Simulation summary

DFT (PBEsol) gives CrOs₃ (space group Pmmn) a Debye temperature from elastic constants of 482.1 K.
mBJ predicts that Bi₂Si₂O₇ (space group C2/m) (+1% biaxial strain in the (001) plane, other dimensions held) has a CBM effective mass of 0.84 m0.